{"compound": "amorphous Si37Al35La28 oxide", "method": "r2SCAN+rVV10", "remark": "a learned potential made the glass", "mean Born effective charge of aluminum [e]": 2.73, "mean Born effective charge of lanthanum [e]": 3.94, "mean Born effective charge of oxygen [e]": -1.92, "mean Born effective charge of silicon [e]": 3.17}
{"compound": "glassy 64.5SiO2·26.2GeO2·9.3Al2O3", "method": "r2SCAN+rVV10", "remark": "a learned potential made the glass", "mean Born effective charge of aluminum [e]": 2.66, "mean Born effective charge of germanium [e]": 3.14, "mean Born effective charge of oxygen [e]": -1.62, "mean Born effective charge of silicon [e]": 3.21}
{"compound": "glassy (In2O3)0.299(Ga2O3)0.276(SnO2)0.425", "method": "r2SCAN+rVV10", "remark": "a learned potential made the glass", "mean Born effective charge of gallium [e]": 2.99, "mean Born effective charge of indium [e]": 3.31, "mean Born effective charge of oxygen [e]": -2.08, "mean Born effective charge of tin [e]": 4.02}
{"compound": "glassy Ca0.4Si0.38Al0.22O0.857N0.422", "method": "r2SCAN+rVV10", "remark": "a learned potential made the glass", "mean Born effective charge of aluminum [e]": 2.58, "mean Born effective charge of calcium [e]": 2.37, "mean Born effective charge of nitrogen [e]": -2.25, "mean Born effective charge of oxygen [e]": -1.95, "mean Born effective charge of silicon [e]": 2.92}